Calculated properties

Compound & Symmetry & Method & Remark & ΔH_mix relative to Y₂CSe (R3̄m) and La₂CSe (R3̄m) [meV/atom] \\
\hline
YLa₅C₃Se₃ & Cm & HSE06 & doubtful: the cell and its end members may not have kept one structure & 14.29 \\